Calculated properties

| Compound | Symmetry | System | Method | Remark | Result |
|---|---|---|---|---|---|
| barium calcium tungstate (Ba2CaWO6) | I4/m | H_{i} defect | r2SCAN with HSE06 band edges | further charges may be stable | emission FWHM at 300 K for hole capture in charge state 0 0.67 eV |
| Hf3O3N2 | Cm | V_{N} defect, site 2a at 0.16 0 0.51 | r2SCAN with HSE06 band edges | further charges may be stable | luminescence band width at 300 K for capture of an electron by the defect with charge +2 0.52 eV |
| Ba2AsSe3Br | Pnma | Se_{As} defect | r2SCAN+rVV10 with HSE06 band edges | further charges may be stable | luminescence band width at 300 K for capture of an electron by the defect with charge 0 0.32 eV |
| GaZnON | Pca2_1 | V_{N} defect | r2SCAN with HSE06 band edges | further charges may be stable | luminescence band width at 300 K for capture of an electron by the defect with charge +3 0.55 eV |
| Bi4P6Se18 | P-1 | N_{Se} defect, site 2i at 0.3 0.19 0.24 | r2SCAN+rVV10 with HSE06 band edges | further charges may be stable | luminescence band width at 300 K for capture of an electron by the defect with charge 0 0.43 eV |
| Rb3Tl2I5 | C2/m | Tb on Tl's site | r2SCAN+rVV10 with HSE06 band edges | further charges may be stable | emission FWHM at 300 K for hole capture in charge state +1 0.37 eV |
| TiSc2CaO6 | R3 | La_{Ca} defect | r2SCAN with HSE06 band edges | further charges may be stable | emission FWHM at 300 K for hole capture in charge state 0 0.65 eV |
| Lu4Ba3O9 | R3 | F_{O} defect, site 9b at 0.0 0.54 0.58 | HSE06 | - | emission FWHM at 300 K for hole capture in charge state 0 0.51 eV |
| TiO2(B) | C2/m | interstitial H | r2SCAN with HSE06 band edges | further charges may be stable | emission FWHM at 300 K for hole capture in charge state 0 0.56 eV |
| Na2LuMoO8P | Ibca | Na_{Lu} defect | r2SCAN with HSE06 band edges | further charges may be stable | luminescence band width at 300 K for capture of an electron by the defect with charge -1 0.77 eV |
| BaTiO3 | C2221 | Ba vacancy, site 8c at 0.01 0.33 0.1 | r2SCAN with HSE06 band edges | - | luminescence band width at 300 K for capture of an electron by the defect with charge +3 0.81 eV |
| MgInAlTe4 | I-4 | Mg on In's site | r2SCAN+rVV10 with HSE06 band edges | further charges may be stable | luminescence band width at 300 K for capture of an electron by the defect with charge 0 0.37 eV |